DFT results

Crystal & System & Theory & Remark & lg θeq for molecular adsorption at 250 °C, with no reactions considered \\
\hline
amorphous HfO2 with 6.7 OH per nm² & tris(cyclopentadienyl)lanthanum adsorbed on a full inhibitor layer of butanethiol (bound by BuSH + OH* → C4H9S* + H2O; 3.3 per nm²), less one molecule per cell,, 1.19 nm² cell, gas at 10 Pa & transition-state theory on optB88-vdW//r2SCAN+rVV10 & not checked against measurements; one patch of a glass that a learned potential made; with estimated vibrations & 0.0 \\